When a bilayer of α-In2Se3-type In2S3 (fourfold side down) midway between AbBcA BcCaB and AbBcA CaAbC stacking (site order: bottom to top, uppercase = anion) is calculated with rev-vdW-DF2 (remark: not checked against measurements; rough, as the gap is nearly or fully closed; a layer's own planes slip at some shifts, so it may keep its form only by symmetry; sensitive to the choice of valence shells), the energy relative to AbBcA BcCaB stacking is 23.48 meV per unit cell and the van der Waals gap (distance between facing atomic planes) is 3.055 Å.
When a bilayer of α-In2Se3-type Ga2S3 (fourfold side down) in AbBcA CaAbC stacking (site order: bottom to top, uppercase = anion) is calculated with DFT (LDA) (remark: not checked against measurements), the energy relative to AbBcA BcCaB stacking is 3.9 meV per unit cell, the van der Waals gap (distance between facing atomic planes) is 3.028 Å, the electrostatic potential of the top vacuum region relative to the bottom one is -2960.8 mV, the rigid-layer shear mode frequency is 15.5 cm-1 and the rigid-layer breathing mode frequency is 29.1 cm-1.